{"compound": "Sn3Si5", "space_group": "R3m", "method": "PET-MAD-S 1.6 (machine-learned potential)", "C44 [GPa]": 30.07, "ν_VRH": 0.280, "empirically estimated Vickers hardness [GPa]": 4.897, "longitudinal wave speed c_L in a polycrystal [km s⁻¹]": 5.091, "polycrystalline shear wave velocity [km s⁻¹]": 2.813, "elastic-constant Debye temperature T_D [K]": 318.5}
{"compound": "Ag3AuS2", "space_group": "R32", "method": "PET-OMat-S (machine-learned potential)", "C44 [GPa]": 3.05, "ν_VRH": 0.416}
{"compound": "CsSnO6I", "space_group": "P312", "method": "SevenNet-0 (machine-learned potential)", "C44 [GPa]": 7.97, "ν_VRH": 0.289, "longitudinal wave speed c_L in a polycrystal [km s⁻¹]": 3.522, "polycrystalline shear wave velocity [km s⁻¹]": 1.918, "elastic-constant Debye temperature T_D [K]": 237.2}
{"compound": "MgHfIrIn", "space_group": "F-43m", "method": "DFT (PBEsol)", "C44 [GPa]": 64.76, "ν_VRH": 0.384}